In experiments on Li2PbGeS4 (I-42m), the band gap is 2.41 eV (tetragonal). At the HSE06 level, Li$_2$PbGeS$_4$ in I-42m, #121 shows a calculated E$_g$^dir of 3.09 eV and a calculated electronic band gap E$_g$ with SOC included of 2.14 eV. As measured, Zr3N4 (cubic Th3P4 type, I-43d) has a band gap of 1.6 eV (direct; spectroscopy combined with theory, soft X-ray spectroscopy). As measured, Zr3N4 (phase not stated) has a density of 5.9 g/cm³. At the HSE06 level, orthorhombic zirconium(IV) nitride shows a calculated E$_g$^dir of 2.02 eV, a calculated density of 6.38 g/cc and a decomposition energy ΔE$_d$ (compound minus competing phases) of -17 meV/atom.